Computed values

Crystal; Case; Method; Remark; Mixing enthalpy ΔH_mix with respect to Ta₂NiSe₅ and Ta₂ZnSe₅ in the same 2D structure [meV per atom]
Ta₄ZnNiSe₁₀ (tantalum zinc nickel selenide); sheet; GGA-PBEsol; doubtful: it includes the strain energy of another functional's geometry; 14.16